Simulation summary

Crystal & Symmetry & Functional & Volume per atom [Å^3/atom] \\
\hline
V$_3$As$_2$O$_8$ & P$\bar{1}$ & PBE+U & 12.1 \\